According to ωB97M-V//ωB97X-D3(BJ), the gas-phase protolysis WH2Cp2 + HN(CH3)2 → WH(N(CH3)2)Cp2 + H2 (remark: this method missed its lab check on activation energies) has an activation enthalpy at 298 K relative to the separated reactants on the singlet surface of 264.2 kJ/mol.